Calculated properties

Crystal, Symmetry, Theory, Remark, Enthalpy of formation [eV atom⁻¹]
NbS2Se4TaW, "Cm, #8", PET-MAD-S 1.6 (machine-learned potential), doubtful: it includes the strain energy of another functional's geometry, -0.93
In4Al2B2SbAs7, Amm2, r2SCAN, -, -0.17
BiNaS2, "Fdd2, #43", PBE, doubtful: it includes the strain energy of another functional's geometry, -0.73
Ga4Rb3Se4Te4Tl, "C222, #21", rSCAN, doubtful: it includes the strain energy of another functional's geometry, -0.84
Cd2PI, P3m1, revTPSS, doubtful: it includes the strain energy of another functional's geometry, -0.17
Ge2IrMn, "P6/mmm, #191", r2SCAN, doubtful: it includes the strain energy of another functional's geometry, -0.03
IrNiSi2, "Pmn21, #31", PBE, -, -0.62
CoGeRuSi, "P21, #4", r2SCAN, doubtful: it includes the strain energy of another functional's geometry, -0.34
MoSi2-type CuHf2, -, r2SCAN, doubtful: it includes the strain energy of another functional's geometry, -0.15
Fe3Co2Ni3, P-4m2, PBE, doubtful: it includes the strain energy of another functional's geometry, -0.02
AlGa5P5Sb, "Cm, #8", PBE+D3(BJ), doubtful: it includes the strain energy of another functional's geometry, -0.34
Ba2SrCa15, C2/m, r2SCAN, -, 0.02